the reaction Rh(C2H4)2(acac)(g) + 1/2 CH3OH(g) → Rh(s) + Hacac(g) + 2 C2H4(g) + 1/2 HCHO(g), Hacac: acetylacetone (enol), acac: acetylacetonate
functional: r2SCAN+rVV10//rev-vdW-DF2
remark: this method missed its lab check, putting depositions too far uphill
reaction energy without zero-point or thermal corrections: 0.78 eV
free energy change of the reaction at 200 °C, 1 bar of each gas: -0.92 eV
free energy change of the reaction at 300 °C, 1 bar of each gas: -1.24 eV
free energy change of the reaction at 400 °C, 1 bar of each gas: -1.55 eV

3C-SiC [F-43m], B on C's site next to N on C's site, 3C polytype, charge +1, spin 1/2, about Cs symmetry, nucleus: B with 4 Si at 1.91 to 1.98 Å, part of the defect and with the most spin
functional: DD-PBE0 on HSE06 geometries
isotropic ¹¹B hyperfine coupling constant: 7.08 MHz
A_dip(¹¹B) (A∥ = A_iso + 2A_dip): 21.3 MHz
boron-11 quadrupole coupling constant (QCC): 1.82 MHz
Voronoi atomic spin population ρ: 0.297 electrons

HF2⁻-induced rupture of the Si–O linkage of Si(OH)3-OH in aqueous medium, 4 further explicit waters, etchant at 1 mol/L, an alternative to the lowest path found, associative path
functional: ωB97M-V/SMD//B3LYP-D4
remark: this method missed its lab check
effective activation Gibbs energy at 25 °C (maximum rise above the lowest preceding minimum, reactants included): 57.3 kJ mol⁻¹

bare Ni(111) substrate, ordered monolayer of the alcohol C4H10O (R-OH → RO* + ½ H2, R = butyl), 3.85 molecules per nm², 1 per cell
functional: optB88-vdW on rev-vdW-DF2 geometries
remark: not checked against measurements
average reaction energy per adsorbate (uncoated surface and gas as reference, negative = favourable): -0.98 eV

decomposition of Ni(CH2CHCH2)2* to Ni(CH2CHCH2)* + CH2CHCH2* on the (111) face of NiSi terminated by both nickel and silicon and carrying 7.8 Ni adatoms per square nanometer, 1.16 nm² cell
functional: optB88-vdW//rev-vdW-DF2
remark: the same calculation in rev-vdW-DF2 missed its lab check on clean surfaces' barriers; an adsorbed state may be short-lived; the barrier may be far too high, as the path may not begin at the reactant's lowest pose
energy barrier for the surface reaction from the adsorbed initial state: 0.45 eV

adsorbed O atom on the Si-terminated tetragonal WSi2(112) surface precovered with 14.5 Si atoms/nm², 1.24 nm² cell
functional: optB88-vdW//rev-vdW-DF2
remark: the same calculation in rev-vdW-DF2 missed its lab check on clean surfaces; the surface itself rearranges; the layer rearranges into a lower form than its reference; an adsorbed state may be short-lived; the search may have missed a lower arrangement of the layer
formation energy with H2O(g) and H2(g) as reference states: -1.71 eV
ΔE_ads relative to the clean surface (positive = weaker adsorption): -0.64 eV

water-induced Si–Cl bond scission in the Si(SiH3)3–Cl cluster model of post-halogen-etch Si in aqueous media, 1 further explicit water, in pure water, direct path with no adduct
functional: LC-ωPBE-D3(BJ)/SMD//B3LYP-D4
remark: this method missed its lab check; the change with temperature is unreliable; rough, as its top isn't a saddle; a lower path may exist
log10 of the Eyring rate constant per bond (s⁻¹) in pure water at 80 °C: -1.5
log10 of the Eyring rate constant per bond (s⁻¹) in pure water at 160 °C: -0.1

H2* → 2 H* on Al/Ir-terminated IrAl(110) at 8.8 CH3 nm⁻² precoverage, 1.02 nm² cell
functional: RPBE//rev-vdW-DF2
remark: the barrier may be too low, as DFT didn't follow the whole path; the clean surface's value is doubtful; it binds differently on the clean surface
change in transition-state energy from the clean surface, with both energies relative to the gas: 1.49 eV

alpha-quartz GeO2 [P3121, no. 152], Al_Ge–Al_Ge center, charge -1, spin 1/2, about C1 symmetry, nucleus: Ge with 4 O at 1.71 to 1.76 Å, 3.97 Å from the atom with the most spin
functional: PBEsol on HSE06 geometries
remark: the isotropic part lacks core polarization
⁷³Ge Fermi contact hyperfine interaction: 3.21 MHz
⁷³Ge anisotropic hf coupling A_aniso (A∥ = A_iso + 2A_aniso): -0.08 MHz

amorphous CaMgSi2O6, one H2 molecule
functional: transition-state theory on r2SCAN+rVV10
remark: not checked against measurements; a learned potential made the glass; uncertain by an order of magnitude or more; a real film may be far more permeable; in some cells a lower path may be missing, or one of the path's saddles is unconfirmed, so the barrier may be too low
log₁₀[P/(mol m⁻¹ s⁻¹ Pa⁻¹)] for the dilute gas at 25 °C, 5-cell median: -31.9
log₁₀[P/(mol m⁻¹ s⁻¹ Pa⁻¹)] for the dilute gas at 200 °C, 5-cell median: -25.2
log₁₀[P/(mol m⁻¹ s⁻¹ Pa⁻¹)] for the dilute gas at 400 °C, 5-cell median: -21.8
log₁₀[P/(mol m⁻¹ s⁻¹ Pa⁻¹)] for the dilute gas at 900 °C, 5-cell median: -18.3

AlI3* + CuI* -> AlI4* + Cu* on Al/Cu-terminated η2 CuAl (001) (lattice parameters b < c < a)
functional: RPBE//rev-vdW-DF2
remark: only an estimate, as no saddle converged; further bonds break past the saddle
E_act vs. separately adsorbed reactants: 1.23 eV

amorphous indium-gallium oxide (1:1 In:Ga), Ga atom (bonded to 4 O; 3.97 Å from the defect) at an O vacancy with one H 2.4 Å away (charge -1; as H on metal; the missing O was bonded to 1 In and 2 Ga; the metals nearest to the vacant site are Ga at 1.3 Å, In at 1.9 Å, Ga at 2.2 Å, Ga at 3.6 Å and In at 3.6 Å)
functional: r2SCAN
remark: not checked against measurements; a learned potential made the glass; metals trap two of the electrons, and in HSE06 such forms are almost never as stable as charge +1; without the cell's charged background, about 0.2 eV higher per unit of positive charge; with the core hole its sign may differ
initial-state chemical shift of the Ga 1s binding energy from its mean in the defect-free film: 0.05 eV
initial-state Ga 1s core-level shift (CLS) from the same atom's binding energy in the pristine structure: -0.19 eV

AlAs [F-43m], interstitial H at the Al core of the 90° Shockley partial, Burgers vector 1/6⟨112⟩, line along ⟨110⟩, glide plane (111), core structure: glide set, with the double-period reconstruction, one defect per 16.1 Å of line
functional: HSE06 on r2SCAN geometries
remark: the same calculation in r2SCAN missed its lab check in Si; includes the potential of a charged line, which depends on the cell
defect–dislocation binding energy at midgap EF, q = +1 at the core and q = -1 in the bulk, positive for attraction: 2.23 eV
segregation energy to the dislocation for charge state +1, sign chosen so that positive means attraction: 2.23 eV

Si2CN4 [Aea2, no. 41], Ag_Si
functional: DD-RSH-CAM
luminescence band width at 300 K for capture of a hole by the defect with charge -3: 0.67 eV

the gas-phase dissociation Co(NH2)(cod)⁻ → Co(cod) + NH2⁻, cod: 1,5-cyclooctadiene
functional: ωB97M-V//ωB97X-D3(BJ)
remark: not checked against measurements; spin-contaminated
0 K dissociation energy: 3.06 eV

tetragonal rutile SnO2, Ni_i, charge +2, 2 unpaired electrons
functional: PBEsol (partly with r2SCAN force constants) + T-matrix
remark: not checked against measurements; the defect's scattering is probably a little low; a charged defect's resonance can depend on the cell's size; leaves out scattering by the defect's spin or reorientation
f_res,min from the phonon scattering phase shifts, sharp or broad resonance: 4.2 THz